First-principles data

| Formula | Space group | System | Functional | Remark | Result | experiment |
|---|---|---|---|---|---|---|
| MoNb4CN4 | R3m | - | PET-OMat-S (machine-learned potential) | - | shear modulus (Hill average) 81.71 GPa; Young's modulus (Hill average) 219.7 GPa; elastic constant C11 307.4 GPa; elastic constant C12 149.3 GPa; elastic constant C13 224.4 GPa; elastic constant C33 370.3 GPa | - |
| GdIrSi<sub>3</sub> | I4mm | - | LDA | - | magnetic moment 1.4 μB/atom | - |
| anatase (TiO<sub>2</sub>) | - | +1.5% biaxial strain in the (100) plane | GFN1-xTB (tight binding) | doubtful | hole mass (harmonic mean over directions) 1.141 m_e | unstrained TiO2 (anatase, I41/amd): hole mass 0.8 m_e |
| BiSb3S3Te3 | - | sheet, +1.5% biaxial strain in its plane | PBE | - | energy relative to the unstrained cell 2.511 meV/atom; mean in-plane stress, positive in tension 1.011 N/m | - |
| BiSbSTe<sub>2</sub> | Pm | +2.25% biaxial strain in the (001) plane, other dimensions held | PBEsol+D3 | - | theoretical band gap 0.2 eV | - |
| HfTa<sub>3</sub>C<sub>4</sub> | C2/m | -2% biaxial strain in the (100) plane | PBEsol | - | volume 11 Å³/atom | - |
| ThCu2Si2 | I4/mmm | - | PET-OMat-S (machine-learned potential) | - | volume 17 Å³/atom | - |
| GaAlAsSb | P3m1 | +3.6% uniaxial strain along [1-100], other dimensions held | PBE | without LO-TO splitting | highest zone-center phonon 333 cm-1 | - |